Calculated properties

When an amorphous HfO2 surface with a starting OH density of 6.7 nm⁻², of which 5.0 nm⁻² has been replaced by fluorine (1.20 nm² cell) is calculated with RPBE//r2SCAN+rVV10 (remark: a rebuilt layer, which a real surface needn't reach; one patch of a glass that a learned potential made), the vacuum level shift relative to the unmodified surface, referenced to the electrostatic potential deep in the slab is 1.34 eV.